{"compound": "gas-phase reaction Zn(iPr)2 → ZnH(iPr) + propene", "method": "ωB97M(2)//PBE0-D3(BJ)", "remark": "not checked against measurements", "reaction enthalpy at 298 K [kJ/mol]": 85.4}
{"compound": "gas-phase reaction CH3NH2 → CH2NH + H2", "method": "ωB97M(2)//PBE0-D3(BJ)", "remark": "not checked against measurements", "reaction enthalpy at 298 K [kJ/mol]": 115.3}